Pd12AuB4 (palladium gold boride) [#204] | r²SCAN | interband ε2 (0.5 eV): 61 | interband ε2 (0.75 eV): 36 | interband ε2 (1 eV): 22 | interband ε2 (1.25 eV): 19 | interband ε2 (1.5 eV): 25 | interband ε2 (2 eV): 21